| Formula | Case | Functional | Remark | Distance from the As atom to its nearest neighbour, Be (charge -3) [Å] |
|---|---|---|---|---|
| α-BeO | arsenic in an interstitial position | r2SCAN | the guest may have taken a host atom's site; this charge state isn't settled | 1.98 |